Simulation summary

## SrZrAs2 (R-3m)
PBE results
remark: without LO-TO splitting
highest phonon wavenumber at q = 0 (without LO–TO splitting): 200 cm-1

## monoclinic SnSiO4 (P21, #4)
MACE-MPA-0 (machine-learned potential) results
remark: without LO-TO splitting
highest phonon wavenumber at q = 0 (without LO–TO splitting): 1037 cm-1

## rhombohedral Ge3Si3N8 (R3, #146)
PET-OMAD-S (machine-learned potential) results
remark: without LO-TO splitting
highest phonon wavenumber at q = 0 (without LO–TO splitting): 894 cm-1

## InGaSb2 (P3m1), at 1.5 GPa
PET-OMAD-S (machine-learned potential) results
remark: without LO-TO splitting
highest phonon wavenumber at q = 0 (without LO–TO splitting): 205 cm-1